DFT results

* orthorhombic AuIn(001) slab (space group Cmcm), 6.4 Å thick film: HSE06 (remark: doubtful: it includes the strain energy of another functional's geometry) surface energy 0.79 J/m2